Simulation summary

Crystal; Symmetry; Case; Theory; Calculated band gap [eV]
tetragonal CaRh2GeP; #107; -; HSE06; 0.0
rhombohedral CdAlAsSe; #160; biaxial ε_∥ = -1%, (0001) plane; HSE06; 2.0
VCoSi; F-43m; +0.8% biaxial strain in the (001) plane; HSE06; 1.4
orthorhombic HgZn3SeS3; #25; -; HSE06; 2.0
cubic MgHfF6; #225; -; r2SCAN; 8.4
monoclinic Ge3S2BrCl; #8; -; DD-RSH-CAM+SOC; 1.1
monoclinic Mg4NbS4O; #8; -; HSE06; 0.0
triclinic Ca2As3PN8; #1; -; HSE06; 3.9